Q: What does r2SCAN+rVV10 give for C₁₈H₃BF₁₂ [Aea2]?
A: The number of 2p electrons per carbon atom in filled states is 2.5, the barycentre of the filled part of the C 2p band referenced to the valence band edge Ev is -5.48 eV, the number of 1s electrons per hydrogen atom in filled states is 0.7, the barycentre of the filled part of the H 1s band referenced to the valence band edge Ev is -6.38 eV, the number of 2p electrons per boron atom in filled states is 1.8 and the barycentre of the filled part of the B 2p band referenced to the valence band edge Ev is -4.30 eV.

Q: What does r2SCAN with spin–orbit coupling give for K₄CdF₆ [R-3c]?
A: The valence-band spin splitting Δv is 0.00 meV, the spin-splitting coefficient αVB is 0.00 eV Å, the conduction-electron spin splitting is 0.00 meV and the linear spin-splitting coefficient of the conduction band is 0.00 eV Å.

Q: What does DFT (r2SCAN) give for V2Pd5Au [Pbam]?
A: The total magnetic moment per atom is 0.00 Bohr magnetons per atom.

Task: estimate the DFT (r2SCAN) result for NdNi₂Al₃ [P6/mmm].
Answer: unscreened plasma frequency 4.65 eV, root-mean-square Fermi velocity 4.94 ×10⁵ m/s, ρλ 12.1 ×10⁻¹⁶ Ω m², ωp,min 4.45 eV, maximum Drude plasma frequency 5.03 eV and figure of merit ρλ along the optimal transport axis 12.0 ×10⁻¹⁶ Ω m²